Crystal	Space group	Case	Theory	Remark	Result
m-hafnium oxide	-	Nb–Sn complex (Nb$_\text{Hf}$–Sn$_\text{Hf}$), most stable configuration of each charge state	r²SCAN	not checked against measurements	relaxation volume in charge state 0 -0.2 Å³
4H-SiC	P63mc	As on Si's site next to S on C's site, in its lowest form at each charge	DD-r2SCAN	the pair may not be bound; not checked against measurements	Ω$_{rel}$ for q = +3 with E$_{F}$ at the valence-band maximum 11.7 Å³; relaxation volume for q = +3, E$_{F}$ at the CBM 13.2 Å³; dΔE_f/dε for (001) in-plane biaxial strain (positive in tension), q = +3, ε$_{F}$ = 0 at the VBM -422 meV/%; minimum ∂E$_{form}$/∂ε over orientations, uniaxial tension along [100] with lateral relaxation, charge state +3, Fermi level at E$_{v}$ -170 meV/%; maximum strain derivative of the defect formation energy over orientations, uniaxial tension along [100], charge state +3, Fermi level at the VBM -167 meV/%